a (010)-oriented AlTi surface (Pmma, no. 51) (5.8 Å slab) was studied in MACE-MPA-0 (machine-learned potential), where its surface energy per unit area equals 1.52 J m-2.
a (100)-oriented Mo3Hf2Si4 surface (P2_1/c, no. 14) (12.5 Å slab) was studied in vdW-DF3-opt2 (remark: doubtful: it includes the strain energy of another functional's geometry), where its surface energy per unit area equals 2.21 J m-2.
Within hybrid DFT (HSE06), a (100)-oriented PdMgCa surface (Pnma, no. 62) (14.5 Å slab) (remark: doubtful: it includes the strain energy of another functional's geometry) is found to have a surface energy per unit area of 0.98 J m-2.
a (100)-oriented InPt2U2 surface (P4_2/mnm, no. 136) (7.4 Å slab) was studied in DFT (LDA) (remark: doubtful: it includes the strain energy of another functional's geometry), where its surface energy per unit area equals 1.83 J m-2.